DFT results

| Crystal | Symmetry | System | Functional | Result |
|---|---|---|---|---|
| rhombohedral Y2Re2I | R-3m | - | r²SCAN+rVV10 | net moment 0.0 μB per atom |
| triclinic KVW3O12 | P1 | - | r2SCAN | volume 16 Å³ per atom |
| rhombohedral cesium hexafluoroarsenate (CsAsF6) | R-3 | gap: G0W0 | the Bethe-Salpeter equation (on r²SCAN's bands, from G0W0's gap) | theoretical photon energy of the first bright exciton (counted from G0W0's gap) 8.81 eV |
| monoclinic V2O3(SO4)2 | P21/c | - | r2SCAN | static permittivity 10 |
| needle-like strontium hafnium selenide | Pnma | - | r²SCAN, of the electrons alone, at long wavelengths | birefringence 0.308; refractive index 2.782 |
| rhombohedral KLi3(NO3)4 | R32 | - | r2SCAN | volume 11 Å³ per atom |
| cubic Laves phase MgZn2 | - | wavelength: 250, thickness: 10 | PBEsol | chroma C* 2; share of sunlight that a flat surface absorbs 19 %; transmittance of daylight through a film 10 nm thick 11 %; width of the hyperbolic range of photon energy 0.00 eV; contrast of the reflectance between polarisations at 250 nm 0 points |
| monoclinic BaCa(O2)2 | C2/m | - | r²SCAN+rVV10 | energy of formation -2.1 eV per atom |
| triclinic VNICl3 | P-1 | - | r²SCAN+D4 | energy of formation -0.8 eV per atom |
| cubic BaNiSb3 | Pm-3m | - | r²SCAN+rVV10, from the optical spectrum | plasma energy of the free electrons 5.43 eV |
| rhombohedral yttrium cobaltite (YCoO3) | R-3c | no spin | r²SCAN+U | energy of formation -2.5 eV per atom |
| tetragonal Ba2Y5Mg6 | I4/mmm | - | r2SCAN | energy of formation -0.1 eV per atom |
| rhombohedral AlSn2TaO6 | R3m | - | a calculation of effective masses (r²SCAN on HSE06's structure, without spin-orbit coupling) | mean hole mass in r2SCAN 0.70 mₑ; density-of-states mass of the electrons 0.68 mₑ; electron mass in the lightest direction 0.70 mₑ; electron mass in the heaviest direction 0.71 mₑ; electrons' distance to the next band at their edge 1.13 eV; density-of-states mass of the holes 2.55 mₑ |
| monoclinic SrCaAs2O7 | C2 | - | r²SCAN+rVV10 | volume 15 Å³ per atom |
| orthorhombic Hf4CN3 | Cmmm | - | r2SCAN | volume 12 Å³ per atom |
| monoclinic TlPb2SbS4 | Cm | - | r2SCAN | hole mass in the heaviest direction 1.42 mₑ; density-of-states mass of the holes 1.25 mₑ; holes' distance to the next band at their edge 0.62 eV; holes' least distance to the next band, among the states near their edge 0.51 eV; greatest mass of either carrier in any direction 1.42 mₑ |
| tetragonal MoGeSi | I4mm | - | r2SCAN | resistivity at 300 K 18 μΩ cm |
| rhombohedral ScHfAsTe2 | R3m | - | r²SCAN+rVV10 | volume 26 Å³ per atom |
| orthorhombic Cs2AgGeCl5 | Ima2 | - | r2SCAN | density 3.40 g/cm³; energy above competing phases 38 meV/atom; cohesive energy 3.10 eV/atom |
| tetragonal Sr2Au3Ga8 | I4/mmm | - | r²SCAN+rVV10 | energy of formation -0.5 eV per atom |
| monoclinic NaBiSe2 | C2/c | - | r2SCAN | net moment 0.0 μB per atom |
| monoclinic lithium thiocyanate (LiSCN) | C2/m | - | r2SCAN | volume 17 Å³ per atom |
| orthorhombic HfNbB3 | Cmcm | - | r²SCAN+rVV10, from the optical spectrum | plasma energy of the free electrons 4.18 eV |
| trigonal BaGaSnH | P3m1 | - | r²SCAN+rVV10 | energy of formation -0.6 eV per atom |